Simulation summary

bare, unpassivated (111) Cu2O, surface Cu atom (bonded to O, and to Br of the adsorbate; 0.6 Å below the adsorbate-free surface's top heavy atom) beside reacted HBr (split into Br (on Cu) and H (on O)), θ = 0.81 nm⁻²
functional: PBEsol ΔSCF on r2SCAN+rVV10 geometries
remark: its lab check passed, but had no case like this; another termination may be more stable; the surface is metastable, as it has a lower form; includes a rearrangement of the slab; other products may be lower; less sure for a transition metal in a compound
binding energy offset of the copper 2p3/2 photoemission peak from the substrate's own peak: 0.23 eV

4H-SiC (P63mc) doped with 7.6×10²⁰ cm⁻³ O (1.56% of the Si sublattice), periodic dopant array (neutral), hexagonal site, first shell 4 C, lattice not relaxed for doping (undoped r2SCAN), Cs point group at the site, without SOC
functional: TASK on r2SCAN geometries
remark: not checked against measurements; another form is close in energy, and other methods may prefer it
doped-to-undoped conduction band velocity ratio at the filling level for one electron per dopant, corrected for supercell band folding: 0.97
unfolded CB spectral weight at EF assuming 1 e⁻ per dopant: 86 %
relative O weight in conduction-band states at the one-electron-per-dopant filling level: 1.7 %
projected weight of the undoped conduction band on the atom to be replaced, at the level one electron per dopant would reach: 1.1 %

amorphous oxide of In and Zn in the atomic ratio 5:1, O atom (bonded to 3 In; 3.28 Å from the defect) at an O vacancy holding one H (charge +1; as H on metal; the missing O was bonded to 4 In; nearest metals In at 2.0 Å, In at 2.4 Å, In at 2.5 Å, In at 2.7 Å and Zn at 3.1 Å)
functional: r2SCAN
remark: not checked against measurements; a learned potential made the glass; without the cell's charged background, about 0.2 eV higher per unit of positive charge; with the core hole its sign may differ
initial-state O 1s core-level binding energy shift relative to the O average in the defect-free film: -0.04 eV
change in the atom's initial-state O 1s binding energy on introducing the defect: -0.01 eV

H/Si(111) (H-capped everywhere but the reacting site), band of the symmetric B-H stretch of BH2 bonded to Si (one mode per cell) at the reacting site after the step BH3(g) → BH2* + H* (at two neighbouring top atoms (bare Si and bare Si)), 1.2 nm² surface cell
functional: r2SCAN+rVV10
remark: not checked against measurements; the product may have lower forms
out-of-plane IR intensity per cell: 28 km/mol